{"compound": "baddeleyite-type HfO₂", "system": "Nb_{Hf}-Si_{Hf} associate, overall spin moment 1 μB when the defect charge is +2, 0 μB when it is +1", "method": "HSE06", "remark": "the same atoms are lower as another defect; from an extrapolated curve; such values missed their lab check", "E_rel (q = +2, from the q = +1 geometry) [eV]": 1.14, "Huang–Rhys factor in charge state +2, starting from the geometry of charge state +1": 34}
{"compound": "α-Al₂O₃", "space_group": "R3̄c", "system": "Ni_{Al}, overall spin moment 2 μB when the defect charge is -1, 1 μB when it is -2", "method": "r²SCAN", "remark": "from an extrapolated curve; such values missed their lab check", "E_rel (q = -2, from the q = -1 geometry) [eV]": 1.32, "Huang–Rhys factor in charge state -2, starting from the geometry of charge state -1": 31}
{"compound": "ordered Hf₀.₅Zr₀.₅O₂", "space_group": "Pc", "system": "N_{O}, 2Hf+1Zr-coordinated O site (mean 2.11 Å), net spin polarization 1 μB in the +2 charge state and 0 μB in the +1 charge state, +2 state taken in its metastable configuration", "method": "DD-r2SCAN", "remark": "such values missed their lab check", "E_rel (q = +2, from the q = +1 geometry) [eV]": 1.40, "Huang–Rhys factor in charge state +2, starting from the geometry of charge state +1": 37, "effective mode energy in charge state +2, one-dimensional +2/+1 configuration coordinate [meV]": 34, "E_rel (q = +1, from the q = +2 geometry) [eV]": 1.44, "Huang–Rhys factor in charge state +1, starting from the geometry of charge state +2": 36, "effective mode energy in charge state +1, one-dimensional +2/+1 configuration coordinate [meV]": 35}
{"compound": "w-AlN", "system": "Re_{Al}, spin magnetic moments of 5 and 4 μB in charge states -1 and -2, respectively, metastable in charge state -2", "method": "r²SCAN", "remark": "such values missed their lab check", "E_rel (q = -1, from the q = -2 geometry) [eV]": 0.82, "Huang–Rhys factor in charge state -1, starting from the geometry of charge state -2": 35, "effective mode energy in charge state -1, one-dimensional -1/-2 configuration coordinate [meV]": 19, "E_rel (q = -2, from the q = -1 geometry) [eV]": 0.76, "Huang–Rhys factor in charge state -2, starting from the geometry of charge state -1": 26, "effective mode energy in charge state -2, one-dimensional -1/-2 configuration coordinate [meV]": 23}
{"compound": "diamond cubic Si", "space_group": "Fd3̄m", "system": "Sb_{Si}-Zn_{Si} associate, overall spin moment 1 μB when the defect charge is 0, 0 μB when it is -1", "method": "DD-r2SCAN", "remark": "such values missed their lab check", "E_rel (q = 0, from the q = -1 geometry) [eV]": 0.07, "Huang–Rhys factor in charge state 0, starting from the geometry of charge state -1": 3.2, "effective mode energy in charge state 0, one-dimensional 0/-1 configuration coordinate [meV]": 22, "E_rel (q = -1, from the q = 0 geometry) [eV]": 0.12, "Huang–Rhys factor in charge state -1, starting from the geometry of charge state 0": 4.5, "effective mode energy in charge state -1, one-dimensional 0/-1 configuration coordinate [meV]": 26}
{"compound": "quartz (SiO₂)", "space_group": "P3₂21", "system": "P_{Si}-P_{Si} associate, overall spin moment 0 μB when the defect charge is +2, 1 μB when it is +1", "method": "HISS", "remark": "one charge is never the lowest (negative U); the pair isn't bound at some charges; such values missed their lab check", "E_rel (q = +2, from the q = +1 geometry) [eV]": 4.10}
{"compound": "beta-Si₃N₄", "space_group": "P6₃/m", "system": "B_{Si}-O_{N} associate, N site, CN = 3 (Si), d_avg = 1.74 Å, M = 1 μB (q = -1), 0 μB (q = -2), metastable at q = -1", "method": "DD-r2SCAN", "remark": "one charge is never the lowest (negative U); the pair isn't bound at some charges; such values missed their lab check", "E_rel (q = -1, from the q = -2 geometry) [eV]": 1.83, "Huang–Rhys factor in charge state -1, starting from the geometry of charge state -2": 32, "effective mode energy in charge state -1, one-dimensional -1/-2 configuration coordinate [meV]": 53, "E_rel (q = -2, from the q = -1 geometry) [eV]": 1.78, "Huang–Rhys factor in charge state -2, starting from the geometry of charge state -1": 26, "effective mode energy in charge state -2, one-dimensional -1/-2 configuration coordinate [meV]": 64}
{"compound": "bixbyite In₂O₃", "space_group": "Ia3̄", "system": "Hf_{In}-v_{O} associate, In site, CN = 6 (O), d_avg = 2.19 Å, M = 1 μB (q = +2), 0 μB (q = +1)", "method": "HISS", "remark": "the pair isn't bound at some charges; such values missed their lab check", "E_rel (q = +2, from the q = +1 geometry) [eV]": 0.99, "Huang–Rhys factor in charge state +2, starting from the geometry of charge state +1": 44, "effective mode energy in charge state +2, one-dimensional +2/+1 configuration coordinate [meV]": 19, "effective mode energy in charge state +1, one-dimensional +2/+1 configuration coordinate [meV]": 19}
{"compound": "monoclinic ZrO2", "space_group": "P21/c", "system": "Ni on Zr's site, net spin 1 μB at charge -1 and 2 μB at charge -2", "method": "HISS", "remark": "such values missed their lab check", "E_rel (q = -1, from the q = -2 geometry) [eV]": 1.14, "Huang–Rhys factor in charge state -1, starting from the geometry of charge state -2": 22, "effective mode energy in charge state -1, one-dimensional -1/-2 configuration coordinate [meV]": 46, "E_rel (q = -2, from the q = -1 geometry) [eV]": 1.43, "Huang–Rhys factor in charge state -2, starting from the geometry of charge state -1": 31, "effective mode energy in charge state -2, one-dimensional -1/-2 configuration coordinate [meV]": 41}
{"compound": "4H-SiC", "system": "C_{Si}-Cl_{C} associate, hk configuration, C(h) and Si(k) sites, total magnetic moment 1 μ_B for q = 0 and 0 μ_B for q = -1", "method": "DD-r2SCAN", "remark": "the same atoms are lower as another defect; depends on the cell's size; such values missed their lab check", "E_rel (q = 0, from the q = -1 geometry) [eV]": 0.59, "Huang–Rhys factor in charge state 0, starting from the geometry of charge state -1": 9.3, "effective mode energy in charge state 0, one-dimensional 0/-1 configuration coordinate [meV]": 59, "E_rel (q = -1, from the q = 0 geometry) [eV]": 0.47, "Huang–Rhys factor in charge state -1, starting from the geometry of charge state 0": 7.1, "effective mode energy in charge state -1, one-dimensional 0/-1 configuration coordinate [meV]": 61}
{"compound": "zinc-blende Si₀.₅Ge₀.₅", "space_group": "F4̄3m", "system": "B_{Ge}-v_{Ge} associate, chemically ordered alloy, total spin moment of 1 μ_B in the 0 charge state and 0 μ_B in the -1 charge state", "method": "HISS", "remark": "the same atoms are lower as another defect; the spin is unsure; a lower electronic state was found; such values missed their lab check", "E_rel (q = 0, from the q = -1 geometry) [eV]": 0.34, "Huang–Rhys factor in charge state 0, starting from the geometry of charge state -1": 21, "effective mode energy in charge state 0, one-dimensional 0/-1 configuration coordinate [meV]": 16, "E_rel (q = -1, from the q = 0 geometry) [eV]": 0.28, "Huang–Rhys factor in charge state -1, starting from the geometry of charge state 0": 19, "effective mode energy in charge state -1, one-dimensional 0/-1 configuration coordinate [meV]": 15}
{"compound": "wurtzite BeO", "space_group": "P63mc", "system": "B on Be's site, net spin 0 μB at charge -1 and 1 μB at charge -2", "method": "HSE06", "remark": "it has rearranged away from the named sites; one charge is never the lowest (negative U); from an extrapolated curve; such values missed their lab check", "E_rel (q = -2, from the q = -1 geometry) [eV]": 3.92, "Huang–Rhys factor in charge state -2, starting from the geometry of charge state -1": 69}
{"compound": "beta-Ga₂O₃", "space_group": "C2/m", "system": "Se_{O}, O site, CN = 4 (Ga), d_avg = 2.01 Å, M = 0 μB (q = +4), 1 μB (q = +3), metastable at q = +3", "method": "HSE06", "remark": "it has rearranged away from the named sites; one charge is never the lowest (negative U); an unsure charge correction; such values missed their lab check", "E_rel (q = +4, from the q = +3 geometry) [eV]": 2.04, "Huang–Rhys factor in charge state +4, starting from the geometry of charge state +3": 57, "effective mode energy in charge state +4, one-dimensional +4/+3 configuration coordinate [meV]": 32, "effective mode energy in charge state +3, one-dimensional +4/+3 configuration coordinate [meV]": 37}
{"compound": "anatase TiO2", "space_group": "I41/amd", "system": "Bi on Ti's site, net spin 1 μB at charge 0 and 0 μB at charge -1", "method": "HISS", "remark": "one charge is never the lowest (negative U); such values missed their lab check", "E_rel (q = 0, from the q = -1 geometry) [eV]": 1.02, "Huang–Rhys factor in charge state 0, starting from the geometry of charge state -1": 17, "effective mode energy in charge state 0, one-dimensional 0/-1 configuration coordinate [meV]": 54, "E_rel (q = -1, from the q = 0 geometry) [eV]": 1.05, "Huang–Rhys factor in charge state -1, starting from the geometry of charge state 0": 18, "effective mode energy in charge state -1, one-dimensional 0/-1 configuration coordinate [meV]": 53}
{"compound": "wurtzite ZnO", "space_group": "P63mc", "system": "Cu on Zn's site next to a vacancy of O, net spin 0 μB at charge +1 and 1 μB at charge 0", "method": "DD-r2SCAN", "remark": "a lower electronic state was found; one charge is never the lowest (negative U); such values missed their lab check", "E_rel (q = +1, from the q = 0 geometry) [eV]": 2.53}
{"compound": "orthorhombic Si₂N₂O", "space_group": "Cmc2₁", "system": "Cr_{Si}, overall spin moment 3 μB when the defect charge is -1, 4 μB when it is -2", "method": "HISS", "remark": "such values missed their lab check", "E_rel (q = -1, from the q = -2 geometry) [eV]": 1.08, "Huang–Rhys factor in charge state -1, starting from the geometry of charge state -2": 18, "effective mode energy in charge state -1, one-dimensional -1/-2 configuration coordinate [meV]": 53, "E_rel (q = -2, from the q = -1 geometry) [eV]": 1.03, "Huang–Rhys factor in charge state -2, starting from the geometry of charge state -1": 19, "effective mode energy in charge state -2, one-dimensional -1/-2 configuration coordinate [meV]": 47}
{"compound": "antiferrodistortive SrTiO₃", "system": "Os_{Ti}, overall spin moment 2 μB when the defect charge is +2, 3 μB when it is +1", "method": "HSE06", "remark": "depends on the cell's size; may include a distortion of the host itself; such values missed their lab check", "E_rel (q = +2, from the q = +1 geometry) [eV]": 0.88, "Huang–Rhys factor in charge state +2, starting from the geometry of charge state +1": 16, "effective mode energy in charge state +2, one-dimensional +2/+1 configuration coordinate [meV]": 46, "E_rel (q = +1, from the q = +2 geometry) [eV]": 0.91, "Huang–Rhys factor in charge state +1, starting from the geometry of charge state +2": 16, "effective mode energy in charge state +1, one-dimensional +2/+1 configuration coordinate [meV]": 46}